Calculated properties

crystal & symmetry & theory & remark & magnetic moment [μB/atom] \\
\hline
monoclinic TiLaSbO$_{6}$ & P2/m & r²SCAN & - & 0.00 \\
TaNi2Cu & I4/mmm & r²SCAN & - & 0.00 \\
monoclinic HfCr$_{2}$InCs$_{2}$Se$_{8}$ & C2/m & r²SCAN & - & 0.00 \\
monoclinic Bi$_{2}$SrO$_{4}$ & C2/m & r2SCAN+rVV10 & - & 0.00 \\
orthorhombic Ru$_{2}$ZrHo$_{2}$Si$_{3}$ & Cmcm & r²SCAN & 4f moments left out & 0.00 \\
triclinic Cd$_{3}$Na$_{14}$Sb$_{4}$O$_{20}$ & P1 & r²SCAN & - & 0.00 \\
Ba3InO & Imma & r²SCAN & the magnetic order is undecided & 0.15 \\
monoclinic CrPdO$_{4}$ & C2/c & r2SCAN+U & - & 0.00 \\
cubic ZnNi$_{2}$Y$_{3}$N & Fd$\bar{3}$m & r²SCAN & - & 0.00 \\
monoclinic ReMo$_{8}$S$_{15}$ & Cm & r2SCAN+rVV10 & - & 0.00 \\
Sc5Zr2Ta3Os10 & C2/m & r²SCAN & - & 0.00 \\
grossular (Al$_{2}$Ca$_{3}$Si$_{3}$O$_{12}$) & - & HSE06 & - & 0.00 \\
orthorhombic Ga$_{6}$La & Cmcm & r²SCAN & - & 0.00 \\
rhombohedral TcScC$_{2}$ & R3m & r²SCAN & - & 0.00 \\
cubic Sr$_{3}$P$_{2}$ & Ia$\bar{3}$ & r²SCAN & - & 0.00 \\
triclinic Y$_{10}$O$_{21}$ & P1 & r2SCAN+rVV10 & - & 0.00 \\